{"formula": "the reaction CHCHC(O)CHCCHC* → CCHC(O)CHCCHC* + H* on Ru(0001)", "xc": "RPBE//rev-vdW-DF2", "ETS − EIS, with the adsorbed reactant as initial state [eV]": 0.27}
{"formula": "*BCl2 → *BCl + *Cl on Mo(110) predosed with boron to 23.2 atoms nm⁻²", "case": "in-plane cell area 1.12 nm²", "xc": "rev-vdW-DF2", "remark": "this method missed its lab check on clean surfaces' barriers", "ETS − EIS, with the adsorbed reactant as initial state [eV]": 0.23, "reverse reaction barrier with respect to separately adsorbed products [eV]": 1.01, "difference in gas-referenced transition-state energy between the covered and clean surfaces (covered − clean) [eV]": 0.72}